First-principles data

optB88-vdW//rev-vdW-DF2 gives (CH$_{3}$)$_{3}$CNH$_{2}$* → CH$_{3}$C(CH$_{2}$)(CH$_{3}$)NH$_{2}$* + H* on Ir(111) precovered with 2.9 CH$_{2}$CHCH$_{2}$/nm² (1.03 nm² cell) (remark: the same calculation in rev-vdW-DF2 missed its lab check on clean surfaces' barriers) an E$_{a}$ from the adsorbed reactant of 0.86 eV and a TS energy shift, covered minus clean surface, gas-referenced of 0.59 eV.

r2SCAN+rVV10//rev-vdW-DF2 gives the dissociation of Al(N(CH$_{3}$)$_{2}$)3Cl* into Al(N(CH$_{3}$)$_{2}$)3* and Cl* on Al/Ru-terminated RuAl(110) (remark: the same calculation in rev-vdW-DF2 missed its lab check; the slab's lower magnetic state isn't used) an E$_{a}$ from the adsorbed reactant of 0.52 eV.

optB88-vdW//rev-vdW-DF2 gives the reaction cyclo[CH(SiI)CHCHCHCH]* → cyclo[CH(Si)CHCHCHCH]* + I* on Si/Ti-terminated C54-TiSi$_{2}$(131) (axes a < b < c) (remark: the same calculation in rev-vdW-DF2 missed its lab check) an E$_{a}$ from the adsorbed reactant of 0.31 eV.

RPBE//rev-vdW-DF2 gives the decomposition of the AlF adsorbate to Al and F adatoms on rhodium (100) an E$_{a}$ from the adsorbed reactant of 2.24 eV and a saddle-point energy with respect to the gaseous reactant of -0.97 eV.